Calculated properties

Task: estimate the Boltzmann equation in r2SCAN result for LaOS (Cmce, no. 64).
Answer: share of the lattice thermal conductivity that is tunnelling between modes at 300 K by the Boltzmann equation in r2SCAN 4.37 %, ratio of the best direction's lattice thermal conductivity to the worst's at 300 K by the Boltzmann equation in r2SCAN 1.84, lattice thermal conductivity in r2SCAN at 300 K in the worst direction 3.84 W/(m K), mean width of the phonons, as a share of their frequency, at 300 K by the Boltzmann equation in r2SCAN 2.03 % and mean lattice thermal conductivity at 300 K by the Boltzmann equation in r2SCAN 5.94 W/(m K)